Crystal; System; Functional; Remark; Result
C_B-doped cubic BN (F-43m) at 3.12% B-site occupancy (2.7×10^21 cm^-3); neutral dopants in a periodic supercell, lattice constants fixed at the undoped r2SCAN values, 3m site symmetry, without SOC; LAK on r2SCAN geometries; "not checked against measurements; the valence band edge is ill-defined"; "ΔE on doping, lowest split VBM level (minority spin) -0.912 eV; lowest Ev sublevel spectral weight (minority spin) 10 %; energy of the second-lowest minority-spin VBM-derived level relative to the undoped VBM -0.065 eV; spectral weight of the second-lowest VBM-derived level (minority spin) 65 %; doping-induced shift of the third-lowest split valence-band-edge level in the minority-spin channel 0.520 eV; spectral weight of the third-lowest level into which the valence band edge splits, minority spin 23 %"
2H-MoTe2 (P63/mmc) substitutionally doped with hafnium to 5.4×10²⁰ cm⁻³ (4.17% of the molybdenum sites); bulk layered crystal, periodic neutral dopants, undoped r2SCAN+rVV10 lattice, site symmetry mm2, no SOC; TASK on r2SCAN+rVV10 geometries; "not checked against measurements; another form is close in energy, and other methods may prefer it"; "ΔE on doping, lowest split VBM level (minority spin) -0.286 eV; lowest Ev sublevel spectral weight (minority spin) 20 %; energy of the second-lowest minority-spin VBM-derived level relative to the undoped VBM -0.134 eV; spectral weight of the second-lowest VBM-derived level (minority spin) 8 %; doping-induced shift of the third-lowest split valence-band-edge level in the minority-spin channel 0.047 eV; spectral weight of the third-lowest level into which the valence band edge splits, minority spin 37 %"
γ-InSe:P (R3m) with 3.12% of Se replaced by P (5.3 × 10^20 cm^-3); bulk layered, fixed cell of the undoped crystal (r2SCAN+rVV10), periodic neutral dopants, lower-half site (along z) with 3 In nearest neighbors, 3m site, SOC excluded; r2SCAN on r2SCAN+rVV10 geometries; "not checked against measurements; another form is close in energy, and other methods may prefer it"; "dopant-induced energy shift of the lowest-lying state split from the valence-band edge -0.532 eV; spectral weight of the lowest sublevel of the split valence band edge 8 %; shift caused by doping in the second lowest of the levels split from the top of the valence band 0.125 eV; spectral weight carried by the second-lowest component of the split valence band maximum 91 %"
Mg-doped BP (F-43m, 6.7×10²⁰ cm⁻³, 1.56% of B sites substituted); periodic charge-neutral doping, pristine r2SCAN lattice constants, SOC not included; HSE06 on r2SCAN geometries; "not checked against measurements; its carriers are neither clearly free nor bound; the valence band edge is ill-defined"; "dopant-induced energy shift of the lowest-lying state split from the valence-band edge -0.406 eV; spectral weight of the lowest sublevel of the split valence band edge 37 %; shift caused by doping in the second lowest of the levels split from the top of the valence band 0.323 eV; spectral weight carried by the second-lowest component of the split valence band maximum 61 %"